| crystal | space group | theory | ΔE<sub>f</sub> [eV atom⁻¹] |
|---|---|---|---|
| NbBa<sub>2</sub>BiO<sub>6</sub> | P4/mmm | r²SCAN | -2.6 |
| Ta<sub>4</sub>CN<sub>3</sub> | Cmmm | LDA | -1.3 |
| Pb<sub>4</sub>SeTe<sub>3</sub> | R-3m | PBEsol | -0.4 |
| NaSbSTe | Pmm2 | PET-OMAD-S (machine-learned potential) | -0.4 |
| BiNaS<sub>2</sub> | P4/mmm | PW91 | -0.7 |
| MoZrHf<sub>2</sub>N<sub>4</sub> | P3m1 | PET-OMAD-S (machine-learned potential) | -1.3 |
| Ga<sub>2</sub>In<sub>2</sub>NAs<sub>3</sub> | Pm | PBEsol | -0.1 |
| Ru<sub>4</sub>Cu<sub>3</sub>BaO<sub>12</sub> | Im-3 | PBE | -1.0 |